Calculated properties

Formula  Symmetry  System  Functional  Remark  Result
α-cristobalite SiO2(101) with 4.9 single silanols per nm²  -  reaction O-H* + POCl3 → O-POCl2* + HCl (first ligand exchange), 1.63 nm² cell  r2SCAN+rVV10  -  highest occupied orbital energy E_HOMO of the reacted slab (vacuum level at zero, any gaseous product desorbed) -7.92 eV; slab LUMO energy relative to vacuum after the reaction step (any gaseous product removed) -2.11 eV; Δμ_z per cell (z outward, surface after the step minus surface before, any gaseous product removed) 0.18 e Å
near-interface Si dangling bond (three N neighbours) with an extra H, Si3N4 on GaN(1-100)  -  5.0 Å into the amorphous Si3N4 from interface 2  HSE06  one site in one model; a lower structure may be missing; not checked against measurements  binding energy of H referenced to interstitial H (4.6 Å into the amorphous Si3N4), Fermi energy at the CBM of GaN, positive = bound 1.00 eV
interstitial hydrogen in amorphous indium titanium oxide (In:Ti = 5:1)  -  155-atom sample no. 5  r2SCAN + transition-state theory  a learned potential made the glass; not checked against measurements  kinetic isotope effect for diffusion, D_H/D_D, at 100 °C 1.8; kinetic isotope effect for diffusion, D_H/D_D, at 200 °C 1.6; kinetic isotope effect for diffusion, D_H/D_D, at 300 °C 1.5; kinetic isotope effect for diffusion, D_H/D_D, at 400 °C 1.4
aqueous [Sn(C3H2O4)2]²⁻  -  seesaw, singlet, ligand bound by 4 carboxyl O; ligand, in any protonation state: malonate  B3LYP-D4/C-PCM with no outer waters  -  minimum Sn–O_carboxyl bond distance 2.200 Å; greatest interatomic distance between tin and a carboxyl oxygen bonded to it 2.340 Å
α-beryllium monoxide  -  Fe at an interstitial site  DD-RSH-CAM  a lower state may be missing; not converged with the cell's size; less sure for a partly filled d or f shell; the host's gap may be too wide; this method missed its lab check  E(-4/-2) - E_VBM 10.90 eV; E_CBM - E(-4/-2) 0.76 eV
palladium incorporated substitutionally at one lattice site 4.0 Å into ferromagnetic cobalt from its (0001) surface  -  -  BEEF-vdW on rescaled rev-vdW-DF2 geometries  the same calculation in rev-vdW-DF2 missed its lab check on pure metals  formation energy of substitutional Pd on the Co site, referenced to solid Pd and ferromagnetic solid Co 0.42 eV
interstitial O near the interface of amorphous La2O3 on amorphous SiO2  -  4.8 Å into the amorphous SiO2 from interface 2, bonded to 1 O + 1 Si at charge 0, bonded to 2 Si at charge -2  HSE06  one site in one model; includes a wider rearrangement of the stack; the defect moves or rebonds away from this site; not converged with the cell's size; its depth differs with its charge; this method missed its lab check  U_eff (q = -1) -2.17 eV
MoS2  -  recoiling S atom, 2H polytype, bonded to 3 Mo, 150-atom cell at 0 K, at r2SCAN+rVV10's lattice, kicked along [-0.18 -0.82 1 0.12], 50° from pointing at a bonded neighbour, on a line that passes 0.8 Å from the Mo atom 3.9 Å ahead, one trajectory after a recoil of 24.8 eV  PBEsol on r2SCAN geometries  not checked against measurements  E_stored (relaxed defect configuration) 5.55 eV
elementary step Al(CH3)ClI* → AlClI* + CH3* over Al/Cu-terminated CuAl2(101) (θ phase)  -  -  harmonic transition-state theory on r2SCAN+rVV10//rev-vdW-DF2  the same calculation in rev-vdW-DF2 missed its lab check on barriers  lg(k_fwd/s⁻¹) at 200 °C 5.6; lg(k_fwd/s⁻¹) at 300 °C 6.8; lg(k_fwd/s⁻¹) at 400 °C 7.6; log10 of the reverse reaction rate per site in s⁻¹ at unit coverages and 300 °C 7.8; log10 of the reactive sticking coefficient at 300 °C 0.0
TaN  P-6m2  free-standing 3.05 nm thick (10-10) film, 24 atomic layers, unlike faces with the top one Ta-terminated, 300 K, current along [1-210]  PBEsol on rescaled r2SCAN geometries  not checked against measurements  ballistic Landauer conductance per width 10.8 G₀/nm; area-normalized ballistic conductance 0.275 ×10¹⁵ S/m²; ballistic conductance per area normalized to the bulk value 5.93; conductivity relative to bulk at the same constant relaxation time 6.06
bare amorphous InGaZnO4  -  one impact of a neutral 35 eV Ar atom, incident along the normal, aimed at a point 0.1 Å from the middle of the widest gap between the top atoms, on a line that passes 1.13 Å from O 1.8 Å below the top and 1.83 Å from Zn 2.4 Å below the top, slab at 0 K, depths below the host's highest atom, negative above it  r2SCAN molecular dynamics  one trajectory, not a mean; a learned potential made the glass  kinetic energy (KE) of the substrate atoms at a simulation time of 351 fs 10.53 eV; kinetic energy (KE) of the substrate atoms at a simulation time of 392.9 fs 10.15 eV
aqueous-phase Si-N cleavage by HF + HCl in Si(NHSiH3)(NH2)2-NH2 (SiN cluster model)  -  3 further explicit waters, etchant at 1 mol/L, its parts already together, associative path  PBE0-D3(BJ)/SMD//B3LYP-D4  this method missed its lab check  Gibbs energy change ΔG for forming the prereaction complex from the separated reactants at 25 °C -44.6 kJ/mol; G(TS1) − G(separated reactants) for Si–O formation at 25 °C -18.3 kJ/mol; ΔG for forming the first intermediate, an adduct, from the separate reactants at 25 °C -44.3 kJ/mol; ΔG of the second intermediate vs. separated reactants (adduct, 25 °C) -49.9 kJ/mol; G_rel of the 3rd intermediate (adduct, T = 25 °C, zero at isolated reactants) -87.0 kJ/mol; free energy of the adduct INT4 relative to the isolated reactants at 25 °C -91.4 kJ/mol
MgO  Fm-3m  Al on Mg's site next to Li on Mg's site, charge 0, atom: O with 1 Al at 1.93 Å, 4 Mg at 2.06 to 2.22 Å and 1 Li at 2.18 Å, 1.9 Å from the defect  r²SCAN  -  O Bader charge q (ground state) -1.67 e; change in O Bader charge relative to the perfect crystal 0.00 e
ditantalum carbide  #164  K diffusing by the vacancy mechanism, on Ta's site, paired with a vacancy of Ta  optB86b-vdW on r2SCAN geometries  not checked against measurements; activation energies built on it missed their lab check  in-plane migration barrier, (001) plane 4.79 eV; upper limit on the migration energy for diffusion in all three dimensions 7.31 eV; energy of the highest solute–vacancy exchange transition state above the lowest-energy solute–vacancy pair 2.82 eV
single adatom of W on Cu(100) with one quarter of its top-layer sites taken by Ru  -  -  GGA-PBEsol  the same calculation in r2SCAN+rVV10 missed its lab check on metal adatoms; a lower site may have been missed; the adatom is metastable, as it's lower once it enters or rearranges the surface; the added element's arrangement is assumed  adatom adsorption energy, E_ads = E(slab+atom) − E(slab) − E(atom) -6.466 eV
Si–N bond cleavage by aqueous HF2⁻ in the silicon nitride cluster model SiF3-NHSiH3  -  2 further explicit waters, etchant at 1 mol/L, associative path  PBE0-D3(BJ)/SMD//B3LYP-D4  this method missed its lab check; the change with temperature is unreliable; a deeper minimum may come first, from which it would be higher; ωB97M-V's Si-N barriers are far below those from measured etch rates  log10 of the per-bond transition state theory rate in s⁻¹ at 80 °C in 1 M etchant 7.8
amorphous In-Ga-Zn oxide (In:Ga:Zn = 10:1:1)  -  O atom (bonded to 4 In; 3.43 Å from the defect) at an O vacancy (charge +2; the missing O was bonded to 2 In and 1 Zn; nearest metals Zn at 1.9 Å, In at 2.2 Å, In at 2.3 Å, In at 3.2 Å and In at 3.5 Å)  LAK on r2SCAN geometries  such values missed their lab check; a learned potential made the glass  oxygen-17 quadrupolar coupling C_Q 2.85 MHz
wurtzite aluminium nitride  -  substitutional Ti on the Al site neighboring H at an interstitial site, charge -2, spin 1, about Cs symmetry, nucleus: Al with 4 N at 1.84 to 1.93 Å, 3.04 Å from the atom with the most spin, mean of 2 alike  r2SCAN on HSE06 geometries  the isotropic part lacks core polarization  isotropic ²⁷Al HFCC -0.94 MHz; axial part b of the aluminum-27 hyperfine interaction (A∥ = A_iso + 2b) 1.13 MHz
F-terminated Si(100)-(2×1) (one F per dimer atom)  -  etch step (*Si)2(*SiF)SiF + Cl2(g) → (*Si)2SiClF + *SiClF (Cl2 breaking the Si-Si dimer bond), 1.18 nm² cell  r2SCAN+rVV10  not checked against measurements  adsorption energy ΔE_ads of the unreacted species (more negative = more strongly bound) -0.23 eV
shorted capacitor of tetragonal (P4mm) PbTiO3 (001) between Ru(0001) electrodes  -  11 cation planes thick, ending in TiO2, hcp Ru strained to fit the film, abrupt single-domain model  r2SCAN+rVV10  not checked against measurements; a band edge is near the Fermi level in r2SCAN+rVV10, so carriers may spill into the film  normal component of the zero-field polarisation for the structure at the film's mid-thickness 88.7 μC cm⁻²; electric flux density D at mid-thickness of the film 88.2 μC cm⁻²
reaction Ru(tmm)(CO)3(g) + 6 AlH3(N(CH3)3)(g) → RuAl6(s) + 6 N(CH3)3(g) + 4/3 CH3CHCH2(g) + 3 CO(g) + 8 H2(g)  -  tmm: trimethylenemethane  CCSD(T) with measured sublimation enthalpies and rev-vdW-DF2's formation energy of the solid  -  Δ_rH(298 K) -0.65 eV
amorphous Ga-Zn mixed oxide with a molar Ga-to-Zn ratio of 1:2  -  Zn atom (with a share of the trapped electrons; neighbours O at 2.01, 2.04 and 2.08 Å; nearest metal Zn at 2.50 Å; 1.87 Å from the defect) at an O vacancy with one H 3.9 Å away (charge -1; as H on metal; the missing O was bonded to 4 Zn; the metals nearest to the vacant site are Zn at 1.6 Å, Zn at 1.8 Å, Zn at 1.9 Å, Zn at 2.1 Å and Zn at 2.9 Å)  LAK ΔSCF on r2SCAN geometries  not checked against measurements; a learned potential made the glass; it may ionize in a larger cell; metals trap two of the electrons, and in HSE06 such forms are almost never as stable as charge +1; without the cell's charged background, about 0.2 eV higher per unit of positive charge  Zn 2p binding energy relative to the average for zinc in the defect-free film -0.30 eV
(001)-oriented CuCl2 surface  -  reaction Cu(OH)2* → Cu vacancy + Cu(OH)2(g) at a top Cu atom (originally bonded to 4 Cl), 1.67 nm² cell  RPBE//r2SCAN+rVV10  not checked against measurements; a lower magnetic state may exist; a structure isn't fully relaxed; its electronic state is in doubt  energy required for desorption of the etch product 2.03 eV
uncoated RuAl(110) substrate  -  ordered monolayer of the amine C18H39N (R-NH2 → RNH2*, R = octadecyl)  optB88-vdW on rev-vdW-DF2 geometries  not checked against measurements; r2SCAN+rVV10's magnetism here may be an artefact; a small difference, which magnifies errors  ΔE per added molecule (3.19 → 3.99 molecules/nm², ΔE < 0 favorable) -2.7 eV; ΔE per added molecule (3.99 → 5.32 molecules/nm², ΔE < 0 favorable) -2.6 eV